Simulation summary

Crystal, Symmetry, Method, Result
KNaLiCu3P2, R3m, vdW-DF-cx, electron effective mass 0.12 m_e
AlPS2, P2/c, PBEsol, density 2.772 g/cm³; mean distance to the nearest neighbour 2.364 Å; lattice constant a 7.679 Å; lattice constant b 3.391 Å; lattice constant c 5.816 Å; β of the conventional cell 105.0 °